Calculated properties

Task: estimate the DFT-LDA result for CoRu3 in No. 65 (remark: doubtful).
Answer: density of states within about 0.2 eV of the Fermi level 1.734 states/eV per atom, mean Fermi velocity 3.073 10⁵ m/s and largest spin moment on one atom 1.474 μB

Q: What does DFT (PBEsol) give for CuO in P42/mmc (-4.5% biaxial strain in the (001) plane, other dimensions held)?
A: The density of states within about 0.2 eV of the Fermi level is 0.558 states/eV per atom and the mean Fermi velocity is 3.011 10⁵ m/s.